{"compound": "O4RhTa", "space_group": "I4_1md, #109", "method": "derived from r2SCAN and from the RPA on formation and cohesion (on r2SCAN's orbitals)", "disagreement between the RPA's formation energy and the functional's [eV per atom]": 0.08}